Computed values

When monoclinic MoTeSe in C2/m, monoclinic is calculated with rev-vdW-DF2, the formation enthalpy is -0.46 eV/atom.
We ran RPBE on monoclinic La2LuScO6 in Pm, monoclinic (remark: doubtful: it includes the strain energy of another functional's geometry) and found that its energy relative to the composition-weighted average of LaLuO3 and LaScO3 in their P21/m forms is 6.367 meV per atom.
When tetragonal HfZr3Si4Se4 in I4mm, tetragonal is calculated with PET-OMAD-S+D3(BJ) (machine-learned potential), the shear sound speed (polycrystalline) is 3.439 km/s and the Debye temperature derived from elastic moduli is 439.2 K.
When a neutral Ge-on-W antisite in tetragonal W2Ge3 in I4/mmm, tetragonal (supercell size: 25 atoms) is calculated with GGA-PBEsol, the density of electronic states g(E) within roughly 0.4 eV on either side of the Fermi level is 0.526 states/eV per atom.
We ran GGA-PBE on a (001) slab of chlorargyrite (AgCl) (8.4 Å thick film) and found that its theoretical min. direct gap is 2.501 eV. As measured, bulk AgCl (Fm-3m) has a smallest direct gap of 5.15 eV.
We ran LDA on the (110) surface of FeCu3 in P4/mmm (7.2 Å film) and found that its density of electronic states g(E) within roughly 0.2 eV on either side of the Fermi level is 0.625 states/eV per atom, its spin polarization ratio near the Fermi energy is -54.80 % and its largest atomic spin magnetic moment is 2.715 Bohr magnetons.
When ZrSiN2O in Cc is calculated with GGA-PBE, the shortest interatomic distance d_min is 1.640 Å.
We ran GGA-PBE on the (11-20) hexagonal CoFe surface in P-6m2, hexagonal (6.1 Å thick film) (remark: doubtful) and found that its mean distance to the closest neighbouring atom is 2.349 Å, its geometric slab thickness excluding atomic radii is 4.728 Å and its shortest interatomic distance d_min is 2.313 Å.